Simulation summary

crystal, system, theory, remark, result
amorphous HfO2 with 6.7 OH per nm², "reaction C3H9Si* + H2O → C3H10OSi + H* at a full inhibitor layer of hexamethyldisilazane (bound by SiMe3(NHSiMe3) + H* → SiC3H9* + SiC3H11N; 2.5 per nm²), 1.19 nm² cell, gas at 10 Pa", transition-state theory on HSE06-D3(BJ)//r2SCAN+rVV10, r2SCAN+rVV10 missed its lab check on layers' densities and losses; one patch of a glass that a learned potential made; with estimated vibrations, log10(k/s⁻¹) from the adsorbed state at 250 °C -7.2
OH-terminated amorphous Al₂O₃ (7.2 OH nm⁻²), "reaction O-[C4H12NSi]* + MoCp2H2 → O-MoH(C5H5)2* + [C4H12NSi]H (MoCp2H2 = bis(cyclopentadienyl)dihydridomolybdenum) at a full inhibitor layer of bis(dimethylamino)dimethylsilane (bound by SiMe2(NMe2)2 + H* → SiC4H12N* + C2H7N; 1.8 per nm²), less one molecule per cell,, cell footprint 1.11 nm², gas pressure set to 10 Pa", transition-state theory on HSE06-D3(BJ)//r2SCAN+rVV10, "not checked against measurements; from a constrained structure, not a true saddle; one patch of a glass that a learned potential made; the slab has a lower form; with estimated vibrations", log10(k/s⁻¹) from the adsorbed state at 250 °C -20.8
OH-terminated amorphous SiO₂ (4.1 OH nm⁻²), "reaction O-H* + HfCl4 → O-HfCl3* + HCl at a full inhibitor layer of methanesulfonic acid (bound by MeSO3H + OH* → CH3SO3* + H2O; 3.4 per nm²), cell footprint 1.45 nm², gas pressure set to 10 Pa", transition-state theory on HSE06-D3(BJ)//r2SCAN+rVV10, not checked against measurements; one patch of a glass that a learned potential made; the slab has a lower form; with estimated vibrations, log10(k/s⁻¹) from the adsorbed state at 250 °C -3.7
bare W(110), "reaction Hf(NMe2)4 → Hf(NMe2)3* + NMe2* (Hf(NMe2)4 = tetrakis(dimethylamido)hafnium) at a full inhibitor layer of acetylacetone (enol) (bound by Hacac → C5H7O2* + ½ H2; 2.7 per nm²), 1.48 nm² cell, gas at 10 Pa", transition-state theory on optB88-vdW//r2SCAN+rVV10, "not checked against measurements; an unconfirmed saddle; the inhibitors move aside, over an unknown barrier; with estimated vibrations", log10(k/s⁻¹) from the adsorbed state at 250 °C -11.3
pristine TiN(100), "reaction [C2H2N3]* + MoCl5 → Cl* + [C2H2N3]MoCl4* at a full inhibitor layer of 1,2,4-triazole (bound by triazole → C2H2N3* + ½ H2; 5.6 per nm²), cell footprint 1.78 nm², gas pressure set to 10 Pa", transition-state theory on optB88-vdW//r2SCAN+rVV10, "not checked against measurements; from a constrained structure, not a true saddle; its electronic state is in doubt; with estimated vibrations", log10(k/s⁻¹) from the adsorbed state at 400 °C -24.5
"Si(100)-(2×1), with one H on each dimer atom", "reaction Si-H* + MoCp2H2 → Si-MoH(C5H5)2* + H2 (MoCp2H2 = bis(cyclopentadienyl)dihydridomolybdenum), 1.18 nm² cell, gas at 10 Pa", transition-state theory on optB88-vdW//r2SCAN+rVV10, r2SCAN+rVV10 missed its lab check on sticking probabilities; with estimated vibrations, log10(k/s⁻¹) from the adsorbed state at 250 °C -3.9
a-Si₃N₄ with 4.3 NH₂/nm² and 4.3 NH/nm², "reaction N-H* + MoCp2H2 → N-MoH(C5H5)2* + H2 (MoCp2H2 = bis(cyclopentadienyl)dihydridomolybdenum), cell footprint 1.16 nm², gas pressure set to 10 Pa", transition-state theory on rev-vdW-DF2//r2SCAN+rVV10, this method missed its lab check on sticking probabilities; its edge-sharing tetrahedra may be unusually reactive; one patch of a glass that a learned potential made; the slab has a lower form; with estimated vibrations, log10(k/s⁻¹) from the adsorbed state at 250 °C -11.9
Ru(0001) with 1 ML of H in fcc hollow sites, "reaction HfCp(NMe2)3 → Hf(C5H5)(NMe2)2* + NMe2* (HfCp(NMe2)3 = (cyclopentadienyl)tris(dimethylamido)hafnium), cell footprint 1.01 nm², gas pressure set to 10 Pa", transition-state theory on rev-vdW-DF2//r2SCAN+rVV10, "this method missed its lab check on sticking probabilities; a lower path may exist; a lower, reacted state exists; another reaction may be faster; crowded by its periodic images; with estimated vibrations", log10(k/s⁻¹) from the adsorbed state at 250 °C -6.1